Calculated properties

Crystal	System	Method	Remark	Result
gas-phase dissociative ionization e⁻ + W(NtBu)(NMe2) → W(NMe2) + NtBu⁺ (rearranged) + 2 e⁻	-	r²SCAN-D4//ωB97X-D3(BJ)	not checked against measurements; a ground state's spin is unsure	minimum energy thermochemically required for the reaction at 0 K 11.44 eV
CHCHCHCHCHCH(ads) → CHCHCHCHCHC(ads) + H(ads) on Al-terminated γ-TiAl(110)	-	harmonic transition-state theory on r²SCAN+rVV10//rev-vdW-DF2	the same calculation in rev-vdW-DF2 missed its lab check on barriers; the slab's lower magnetic state isn't used	log10 k_f(200 °C) in s⁻¹ 8.0; log10 k_f(300 °C) in s⁻¹ 8.9; log10 k_f(400 °C) in s⁻¹ 9.5; log10 of the reverse reaction rate per site in s⁻¹ at unit coverages and 300 °C 2.4
β-Si3N4(0001) with 6.0 NH2 and 6.0 NH per nm²	Hf atom (in C12H27HfO3; bonded to 3 O, and to 2 N of the surface) of the adsorbed product of the step N-H* + Hf(OtBu)4 → N-Hf(OtBu)3* + tBuOH, coverage 0.67 per nm²	r²SCAN on r²SCAN+rVV10 geometries	the product may have lower forms	ground-state partial charge on Hf from Bader analysis 2.54 e; Q_Bader of Hf (final state, incl. core-hole charge) 2.64 e; extra electrons in the adsorbate's Bader volumes with the core hole relative to the ground state (overestimate of charge transfer) 0.34
underdense amorphous InGaZnO4 of density 5.24 g/cm³	Ga atom (with a share of the trapped electrons; neighbours O at 1.88, 1.91 and 1.93 Å; nearest metal Zn at 2.51 Å; 1.46 Å from the defect) at an O vacancy (charge 0; the missing O was bonded to 1 In, 1 Ga and 1 Zn; nearest metals Ga at 1.5 Å, Zn at 1.7 Å, In at 2.3 Å, Zn at 3.0 Å and Zn at 3.2 Å)	r²SCAN ΔSCF	not checked against measurements; a learned potential made the glass; the structure isn't a minimum in HSE06	Ga 2p chemical shift in binding energy, referenced to the average of all Ga sites in the defect-free film -0.39 eV
clean Si(001)-(2×1) with a top layer of Ge	reaction Si (second layer) + Ge (top layer) → Si (top layer) + Ge (second layer) (direct exchange between the top two layers; the two bonded atoms swap places directly, with no adatom or vacancy to help), 2.36 nm² simulation cell	HSE06-D3(BJ)//r²SCAN+rVV10	not checked against measurements	energy barrier 1.81 eV; barrier for the reverse reaction 1.48 eV; overall barrier height, largest energy difference between any state and a later, higher one 1.91 eV
fluorine substituting for oxygen in amorphous indium zinc oxide with In:Zn = 2:1	at an O site with original bond lengths of 2.11, 2.14 and 2.16 Å (In–O) and 2.39 Å (Zn–O)	HSE06 hybrid DFT	a learned potential made the glass; not checked against measurements; one site in one model	ΔE for filling V_O with ½F2 (q = 0 → +1, E_F = E_CBM, negative if favorable) -5.50 eV; ΔE for filling V_O with ½F2 (q = +2 → +1, E_F = E_CBM, negative if favorable) -3.54 eV
Sc- and Nb-codoped o-ZrO2 (Pca2₁), Sc at 6.25% and Nb at 6.25% of the cation sublattice	fully relaxed, one Zr28Sc2Nb2O64 special quasirandom structure (SQS), single-domain, x_1 along the long axis and x_3 along P, with P referenced to fluorite	GGA-PBEsol	not checked against measurements	33 component of the piezoelectric stress tensor e -1.56 C m⁻²; 31 component of the piezoelectric stress tensor e -1.80 C m⁻²; 32 component of the piezoelectric stress tensor e -1.85 C m⁻²; 15 component of the piezoelectric stress tensor e -0.30 C m⁻²; 24 component of the piezoelectric stress tensor e 0.80 C m⁻²
aqueous-phase reaction C4H7NO4 = C4H6NO4⁻ + H⁺	ligand, in any protonation state: L-aspartate	r²SCAN-D4/SMD//B3LYP-D4 with 12 explicit outer waters	the method's mean absolute error on like measurements is 2.0 log units	pKa (25 °C) 2.5